Crystal	Space group	System	Method	Formation energy [eV/atom]
Pb(AsF6)F	P-1	-	r2SCAN	-2.45
N₂TiV	I4₁/amd	no spin	r2SCAN	-1.54